Crystal & Space group & Functional & Formation enthalpy [eV/atom] & measured \\
\hline
scheelite-type NaIO4 & - & r²SCAN & -0.69 & formation enthalpy -429.3 kJ/mol (298.15 K) \\
c-BN & - & r2SCAN0 & -1.38 & formation enthalpy -266.1 kJ/mol, or -1.379 eV/atom (cubic (c-BN), 298 K) \\
β-CdTeO3 & - & B3LYP & -1.13 & CdTeO3 (amorphous): formation enthalpy -618 kJ/mol, or -1.28 eV/atom \\
pyrochlore La2Hf2O7 & Fd-3m & r²SCAN & -3.85 & - \\
tetragonal Cd12Ge17B8O58 & No. 81 & LAK & -1.93 & - \\
hexagonal GaS & - & PBE+D3 & -0.67 & formation enthalpy -209.2 kJ/mol (298.15 K) \\
orthorhombic K2CuNbS4 (potassium copper niobium sulfide) & No. 70 & r2SCAN+D3 & -1.23 & - \\
monoclinic Pb3BiV3O12 (lead bismuth vanadium oxide) & No. 9 & revPBE+D3 & -1.82 & - \\